| Formula | Space group | System | Theory | Result |
|---|---|---|---|---|
| trigonal SnTe2 | #164 | neutral point defect Sn_Te, 27-atom supercell | r²SCAN+D3(BJ) | average outward breathing displacement of the defect's nearest neighbours -0.053 Å; largest displacement magnitude among host-lattice atoms 0.109 Å |
| Ba2YPd3Sb4 | C222 | Sn substituting for Sb (site 2 of 3), 1 in 12 | PET-OMat-S (machine-learned potential) | energy of substitution 0.09 eV |
| (10-10) hexagonal La3CoGa3Ge2 surface | #189 | 12.4 Å slab | DFT-PBEsol | calculated band-gap energy 0.00 eV |
| La4YGa5 | P4/mmm | (110) surface, 10.3 Å film | DFT-HSE06 | vacuum work function 2.90 eV |